DFT results

We ran HSE06 on r2SCAN+rVV10 geometries on a bilayer of H-MoSTe (Te-Mo-S from the bottom) on H-MoSTe (S-Mo-Te from the bottom) in AbA BaB stacking (sites lettered from the bottom, anions in capitals) (remark: not checked against measurements) and found that its valence band maximum relative to the vacuum above (at Γ) is -6.301 eV, its share of the valence band maximum on layer 1 from the bottom is 50 %, its share of the valence band maximum on layer 2 from the bottom is 50 %, its conduction band minimum relative to the vacuum above (at 0.59 of the way from Γ to K) is -4.957 eV, its share of the conduction band minimum on layer 1 from the bottom is 50 % and its share of the conduction band minimum on layer 2 from the bottom is 50 %.